Computed values

Mg$_{3}$Pd$_{5}$Cu (I4mm, tetragonal), spin-orbit: if heavy by r²SCAN => r2SCAN resistivity of a square wire of width 8 nm at 300 K, including any spin-orbit correction 20.5 μΩ cm
Sc$_{2}$AlZr$_{2}$N$_{5}$ (C2/m, monoclinic), spin-orbit: if heavy by r²SCAN => r2SCAN resistivity of a square wire of width 8 nm at 300 K, including any spin-orbit correction 34.0 μΩ cm
A7 P (R-3m) by r²SCAN => r2SCAN resistivity of a square wire of width 8 nm at 300 K, including any spin-orbit correction 84.5 μΩ cm, τ$_{Drude}$ (300 K, r2SCAN, SOC-corrected where applicable) 12.5 fs, phonon-limited resistivity at 77 K from the Ziman formula (r2SCAN, including any spin-orbit correction) 4.74 μΩ cm, unscreened free-carrier plasma energy (r2SCAN meta-GGA, any SOC correction included) 3.16 eV, relative increase in electron-phonon resistivity with temperature at 300 K in r²SCAN (spin-orbit correction included, if any) 0.392 % per K, ratio of the largest to the smallest principal resistivity 1.13
Mg2Ni3Ge (P63/mmc), spin-orbit: if heavy by r²SCAN => r2SCAN resistivity of a square wire of width 8 nm at 300 K, including any spin-orbit correction 20.2 μΩ cm
ScGeO (P4/nmm, tetragonal), spin-orbit: if heavy by r²SCAN => r2SCAN resistivity of a square wire of width 8 nm at 300 K, including any spin-orbit correction 18.5 μΩ cm
Ti$_{3}$GeN$_{2}$ (P6$_{3}$/mmc, hexagonal) by r²SCAN => r2SCAN resistivity of a square wire of width 8 nm at 300 K, including any spin-orbit correction 56.4 μΩ cm, τ$_{Drude}$ (300 K, r2SCAN, SOC-corrected where applicable) 8.7 fs, phonon-limited resistivity at 77 K from the Ziman formula (r2SCAN, including any spin-orbit correction) 3.51 μΩ cm, unscreened free-carrier plasma energy (r2SCAN meta-GGA, any SOC correction included) 3.62 eV, relative increase in electron-phonon resistivity with temperature at 300 K in r²SCAN (spin-orbit correction included, if any) 0.437 % per K, ratio of the largest to the smallest principal resistivity 1.16
Mg$_{4}$In$_{3}$H$_{2}$ (I4/mmm, tetragonal), spin-orbit: if heavy by r²SCAN => r2SCAN resistivity of a square wire of width 8 nm at 300 K, including any spin-orbit correction 11.9 μΩ cm
Ni$_{3}$Be$_{2}$Zn (P4/mmm, tetragonal), spin-orbit: if heavy by r²SCAN => r2SCAN resistivity of a square wire of width 8 nm at 300 K, including any spin-orbit correction 12.5 μΩ cm
Rb$_{3}$O (C2/m, monoclinic), spin-orbit: if heavy by r²SCAN => r2SCAN resistivity of a square wire of width 8 nm at 300 K, including any spin-orbit correction 43.4 μΩ cm
Pd$_{3}$Zn (P4/mmm, tetragonal), spin-orbit: if heavy by r²SCAN => r2SCAN resistivity of a square wire of width 8 nm at 300 K, including any spin-orbit correction 10.7 μΩ cm
LiRu7Rh4 (P-6m2), spin-orbit: if heavy by r²SCAN => r2SCAN resistivity of a square wire of width 8 nm at 300 K, including any spin-orbit correction 11.0 μΩ cm
CaCo$_{2}$Si$_{2}$ (I4/mmm, tetragonal), spin-orbit: if heavy by r²SCAN => r2SCAN resistivity of a square wire of width 8 nm at 300 K, including any spin-orbit correction 21.3 μΩ cm